First-principles data

According to HSE06, P21/c-phase ZrO$_{2}$ with 3.12% of the cation sites taken by Al and 1.56% of the anion sites taken by Cl (stress-free, one quasi-random Zr31AlO63Cl cell) has a mean static permittivity (at fixed strain) of 19.2, a lowest principal static permittivity (at fixed strain) of 16.4, a middle principal static permittivity (at fixed strain) of 19.8 and a highest principal static permittivity (at fixed strain) of 21.3. At the r2SCAN level, •Ge(Ge)_3 with added OH near the interface between Al$_{2}$O$_{3}$ and Ge(001) (0.3 Å into the Ge from interface 1, the upper (001) face of Ge against Al2O3) (remark: one site in one model; includes a wider rearrangement of the stack; the site was built around H, so may be tight; a lower structure may be missing; the passivant also bonds to other atoms; not checked against measurements) shows a passivation reaction energy (negative if exothermic) exchanging atoms with O2 molecules and H2 molecules (Fermi level at mid-gap of Ge) of -2.49 eV and a passivation reaction energy (negative if exothermic) from H2O, releasing 1/2 H2 (Fermi level at mid-gap of Ge) of -0.01 eV. According to r2SCAN + one-dimensional multiphonon theory with HSE06 coupling, a Ta dopant on a Hf site complexed with a Sn dopant on a Hf site in monoclinic HfO$_{2}$ (net spin 0 μB at charge -1 and 1 μB at charge -2, in a metastable form at charge -1) (remark: from an extrapolated curve; such values missed their lab check badly, and real capture can be far faster) has a direct multiphonon capture cross-section at 300 K (electron capture at charge -1) of 9.8e-17 cm². At the PBEsol on HSE06 geometries level, La on Hf's site next to W on Hf's site in HfZrO4 (Pc) (polar orthorhombic phase, Hf and Zr in alternate (001) planes, charge -2, spin 3/2, about C1 symmetry, nucleus: O with 1 Hf at 2.01 Å and 2 Zr at 2.02 to 2.15 Å, 2.91 Å from the atom with the most spin) shows an isotropic ¹⁷O hyperfine coupling a of -6.59 MHz, an axial ¹⁷O hyperfine coupling b (A∥ = a + 2b) of -0.72 MHz, a quadrupole coupling eQVzz/h of ¹⁷O of -0.98 MHz and a net spin on the atom (in its Voronoi cell) of 0.029 electrons. According to harmonic transition-state theory on RPBE//rev-vdW-DF2, the surface reaction HCHO* → HCO* + H* over Rh(111) at a Me-amd coverage of 2.5 per nm² (1.57 nm² cell, Me-amd: N,N'-dimethylacetamidinate) (remark: any barrier to entering the layer is left out) has a log10 of the reaction probability per collision from the gas (300 °C, if the layer doesn't block it) of -2.8. At the r2SCAN level, orthorhombic intermetallic TaIr (Pmma) (remark: not checked against measurements; the lattice has imaginary phonons at 295 K in one or more functionals) shows a ballistic conductance per area (across the (001) plane) of 0.721 ×10¹⁵ S/m², a ballistic conductance per area (across the (100) plane) of 0.644 ×10¹⁵ S/m², a ballistic conductance per area (across the (010) plane) of 0.954 ×10¹⁵ S/m², a ballistic conductance per area (across the (110) plane) of 0.956 ×10¹⁵ S/m², a ballistic conductance per area (across the (101) plane) of 0.725 ×10¹⁵ S/m² and a ballistic conductance per area (across the (011) plane) of 0.959 ×10¹⁵ S/m². At the rev-vdW-DF2 level, Al(CH$_{3}$)$_{2}$Cl on Al/Rh-terminated RhAl(110) with 3.0 preadsorbed PF$_{3}$ per nm² (1.01 nm² cell) shows a net Bader charge on the adsorbate of 0.27 e, a work function change on adsorption of -0.14 eV and a highest harmonic wavenumber of the adsorbate of 3065 cm-1. At the r2SCAN+rVV10 level, an isolated W adatom on Cu(111) with 25% Ga in the top layer (remark: functionals disagree on its spin; the added element's arrangement is assumed) shows a distance to the nearest Cu atom (at its lowest site) of 2.45 Å, a height above the clean surface's outermost atom (at its lowest site) of 1.76 Å, a Bader charge (at its lowest site) of 0.25 e and a magnitude of its Hirshfeld spin moment (at its lowest site) of 3.46 μB. According to DD-PBE0 on HSE06 geometries, an O vacancy complexed with a Mg dopant on a Zr site in monoclinic ZrO$_{2}$ (P2$_{1}$/c) (charge -1, spin 1/2, on the O site with 3 Zr at a mean 2.09 Å, about C1 symmetry, nucleus: O with 4 Zr at 2.12 to 2.27 Å, 4.95 Å from the atom with the most spin) (remark: the sign means little, as η is near 1) has a quadrupole coupling eQVzz/h of ¹⁷O of -0.72 MHz. According to rev-vdW-DF2 + harmonic transition-state theory, N migration (outward) at ScSi(010) (Sc termination) (axes c < a < b, the most weakly bound atom of an adsorbed layer of 10.3 N atoms/nm² (6 per cell), with the others left on the surface, from its most stable site up to 2.15 Å deep to that on the surface) (remark: not checked against measurements) has a log10 of the rate constant in s⁻¹ (200 °C) of -1.4, a log10 of the rate constant in s⁻¹ (300 °C) of 1.1 and a log10 of the rate constant in s⁻¹ (400 °C) of 2.9. At the r2SCAN level, Ni substitution for Al at the (112)[1-10] symmetric tilt GB in CuAl$_{2}$ (θ phase) (one solute atom per 0.83 nm²) (remark: not checked against measurements; the fracture surfaces are metastable) shows a Rice-Wang change in the work of separation per solute atom (negative if embrittling) (solute at its most stable site on either fracture surface) of -0.21 eV, a change in the work of separation per area (solute at its most stable site on either fracture surface) of -0.04 J/m² and a free-surface segregation energy from a substitutional site in bulk CuAl2 (negative if bound) (solute at its most stable site on either fracture surface) of -1.27 eV. At the r2SCAN+rVV10 level, a short-circuited Mo(110)/Hf$_{0.5}$Zr$_{0.5}$O$_{2}$(001)/Mo(110) capacitor with a polar Pca2_1 film (8 cation planes thick, ordered alloy, bcc Mo strained to fit the film, abrupt single-domain model, polarization counted from cubic fluorite, with Nb in place of the metal of the electrode's first plane at its top interface, polarized away from the top interface, at the interface that the polarization points toward) (remark: not checked against measurements) shows an areal density of contacts from the film's O to the electrode's Mo of 11.4 per nm², a shortest length of contacts from the film's O to the electrode's Mo of 2.12 Å, a mean length of contacts from the film's O to the electrode's Mo of 2.18 Å, an areal density of contacts from the film's Zr to the electrode's Mo of 13.9 per nm², a shortest length of contacts from the film's Zr to the electrode's Mo of 2.79 Å and a mean length of contacts from the film's Zr to the electrode's Mo of 3.17 Å. According to r2SCAN, an O atom (bonded to 1 Ga and 2 Zn; to 1 Ga and 3 Zn without the defect; 2.79 Å from the defect) at an O vacancy with one H 3.9 Å away (charge -1; as H on metal; the missing O was bonded to 4 Zn; the metals nearest to the vacant site are Zn at 1.6 Å, Zn at 1.8 Å, Zn at 1.9 Å, Zn at 2.1 Å and Zn at 2.9 Å) in Ga-Zn-O in the amorphous phase (Ga:Zn at. ratio 1:2) (remark: such values missed their lab check; a learned potential made the glass; it may ionize in a larger cell; metals trap two of the electrons, and in HSE06 such forms are almost never as stable as charge +1) has a quadrupole coupling C_Q of ¹⁷O of 4.27 MHz and a field-gradient asymmetry η of 0.20. At the TASK on r2SCAN+rVV10 geometries level, a metal–ferroelectric–metal stack (P4mm PbZr$_{0.5}$Ti$_{0.5}$O$_{3}$ (001) film, IrAl (001) electrodes with Ir termination, short-circuited) (16 cation planes thick, ending in (Zr,Ti)O2 below and PbO above, ordered alloy, CsCl-type IrAl strained to fit the film, abrupt single-domain model, polarized toward the top interface) (remark: not checked against measurements; the electrode is strained by up to 5.7%; sensitive to the k-mesh) shows an out-of-plane electric field in the film (negative if it opposes the polarization) of -0.5 MV/cm. According to LAK on r2SCAN geometries, an O atom (bonded to 1 In, 1 Ga and 2 Zn; 2.85 Å from the defect) at an O vacancy (charge 0; the missing O was bonded to 3 In and 1 Zn; nearest metals In at 1.9 Å, In at 2.2 Å, Zn at 2.5 Å, In at 2.6 Å and Ga at 3.2 Å) in amorphous oxide with a metal composition of In:Ga:Zn = 4:1:1 (remark: such values missed their lab check; a learned potential made the glass) has a quadrupole coupling C_Q of ¹⁷O of 3.92 MHz. At the binary-encounter-Bethe (BEB) theory on G0W0 levels//ωB97X-D3(BJ) level, gaseous Mo(O2CH)2 (name: bis(formato)molybdenum) (remark: not checked against measurements) shows an electron-impact ionization rate coefficient (Maxwellian electrons, kT = 2 eV) of 4.6e-16 m³/s, an electron-impact ionization rate coefficient (Maxwellian electrons, kT = 3 eV) of 3.3e-15 m³/s, an electron-impact ionization rate coefficient (Maxwellian electrons, kT = 5 eV) of 2e-14 m³/s and an electron-impact ionization rate coefficient (Maxwellian electrons, kT = 10 eV) of 1e-13 m³/s. At the PBEsol ΔSCF on HSE06 geometries level, an O atom (bonded to 2 Si at 1.62 to 1.64 Å with an angle of 167°; 5.4 Å from the defect's centre; 0.5 Å into the amorphous Si4O5N2 from the interface) at an N vacancy (charge 0; spin moment 1 μB; 1.6 Å into the amorphous Si4O5N2 from the interface) in a stack of Si$_{4}$O$_{5}$N$_{2}$/Si(001) interface (remark: atoms' shifts narrowly missed their lab check; one small model of the interface; the carrier is trapped on other atoms nearby) shows an initial-state part of the O 1s shift (relative to the same atom without the defect) of -0.05 eV and a final-state (screening) part of the O 1s shift (relative to the same atom without the defect) of 0.00 eV. At the transition-state theory on ωB97M-V//r2SCAN+rVV10 level, the ligand transfer F* + CCl4 → Cl* + CFCl3, which hands Cl to the added Al atom (originally bonded to 5 F) on α-AlF3(01-12) with one added AlF3 unit (1.92 nm² cell) (remark: r2SCAN+rVV10 missed its lab check on barriers; a higher saddle may lie on the way; the barrier may be largely the molecule's release from another site) shows a log10 of the rate of crossing the barrier in s⁻¹ (from the gas at 1 Torr, per free site, 150 °C) of -8.4, a log10 of the rate of crossing the barrier in s⁻¹ (from the gas at 1 Torr, per free site, 250 °C) of -6.4, a log10 of the rate of crossing the barrier in s⁻¹ (from the gas at 1 Torr, per free site, 350 °C) of -4.9, a log10 of the rate constant of crossing the barrier in s⁻¹ (from the adsorbed state, 150 °C) of -4.4, a log10 of the rate constant of crossing the barrier in s⁻¹ (from the adsorbed state, 250 °C) of -1.0 and a log10 of the rate constant of crossing the barrier in s⁻¹ (from the adsorbed state, 350 °C) of 1.3. According to LAK on r2SCAN geometries, an H atom (neighbours Zn at 1.59 Å (which has 2 O), Zn at 1.94 Å (2 O); nearest O at 2.79 and 2.85 Å) at an O vacancy holding one H (charge -1; as H on metal; the missing O was bonded to 1 Ga and 2 Zn; nearest metals Zn at 1.2 Å, Zn at 1.8 Å, Ga at 1.9 Å, Zn at 3.3 Å and Ga at 3.8 Å) in amorphous InGaZnO4 of low density (5.53 g/cm³) (remark: such values missed their lab check, which had only other elements; a learned potential made the glass; it may ionize in a larger cell; metals trap two of the electrons, and in HSE06 such forms are almost never as stable as charge +1) has a quadrupole coupling C_Q of ²H of 0.053 MHz and a field-gradient asymmetry η of 0.44. At the HSE06 on r2SCAN geometries level, an O atom (bonded to 1 In and 3 Zn; 3.91 Å from the defect) at interstitial H (charge -1; as H on metal; nearest metals Zn at 1.5 Å, Zn at 1.8 Å, Zn at 2.1 Å, Zn at 2.7 Å and Zn at 3.1 Å) in In-Zn-O in the amorphous phase (In:Zn at. ratio 1:3) (remark: such values missed their lab check; a learned potential made the glass; usually not the lowest form at this charge) shows a quadrupole coupling C_Q of ¹⁷O of 3.53 MHz. According to r2SCAN+rVV10, wz-AlN:Mg,Sn with 16.7% Mg and 16.7% Sn as percentages of all cation sites (stress-free, one quasi-random Al32Mg8Sn8N48 cell, uniform polarization reversal through the layered hexagonal structure) has a volume per cation site (at the transition state) of 21.64 Å³, a c/a ratio (at the transition state) of 1.285 and a computed band gap (at the transition state) of 1.71 eV. According to optB88-vdW//rev-vdW-DF2, the reaction SiH3CH3* → SiH2CH3* + H* on Si-terminated tetragonal MoSi2(112) precovered with 3.6 (Cp) per nm² (1.65 nm² cell) (remark: the same calculation in rev-vdW-DF2 missed its lab check on clean surfaces' barriers; the layer rearranges into a higher form than its reference, and a lower one may exist; the search may have missed a lower arrangement of the layer) has an activation barrier from the adsorbed reactant of 1.15 eV, a reverse activation barrier from the separately adsorbed products of 0.98 eV and an energy of the transition state relative to the gas-phase reactant of 0.74 eV. At the B3LYP-D4/C-PCM level, the first transition state (TS1) for aqueous Ga-N scission in the GaN model cluster Ga(OH)F(H$_{2}$O)-NHGa(OH)$_{2}$(H$_{2}$O) by HF in the presence of H$_{3}$O⁺ (3 further explicit waters, etchant at 1 mol/L, its parts already together, a path on which the metal first binds the new group; at this point: Ga-F forms) shows a Ga-N distance (bond to the leaving group) of 1.956 Å, a magnitude of the imaginary frequency of 78 cm-1, a Ga-F distance (forming bond) of 2.818 Å and an angle between the forming bond and the bond to the leaving group of 78 degrees. According to r2SCAN, Cl trapped at a vacancy of Pd in Pd2Si (P-62m) (the lowest of the inequivalent Pd sites, Cl next to 6 Pd and 5 Si, host Si displaced off the lattice sites) has a shortest Cl-Pd distance of 2.58 Å, a shortest Cl-Si distance of 2.87 Å, a distance of Cl from the nearest ideal Pd site (a vacated one) of 1.01 Å and a distance of Cl from the nearest vacated Si site of 2.0 Å.